Computed values

MgCd₂S₂Se (space group I4̄m2); r2SCAN; volume: 25.5 Å³ per atom
V-Mo-Rh compound V₆MoRh (space group Cmmm); LDA; calculated band gap: 0.00 eV